DFT results

rVV10 predicts that SbTaS4 in P-6m2, no. 187 has a crystallographic density Dx of 5.466 g/cc, a mean NN distance of 2.602 angstrom, a cell length a of 3.485 angstrom, a lattice parameter c of 12.45 angstrom and an average distance from the Ta site to its 6 nearest neighbors of 2.532 angstrom.
PET-OMat-S (machine-learned potential) predicts that ordered InP0.25As0.5Sb0.25 in Pmm2, no. 25 has a cell volume per atom of 30.4 Å³/atom.
MACE-MPA-0 (machine-learned potential) gives SnZrSr2O6 in I4/m, no. 87 (-0.75% biaxial strain in the (100) plane) a strain energy Es of 1.431 meV per atom and a mean biaxial stress (tension positive) of -2.208 GPa.
PET-OMat-S (machine-learned potential) gives PbGe15 in P3m1, no. 156 a cell volume per atom of 25.1 Å³/atom.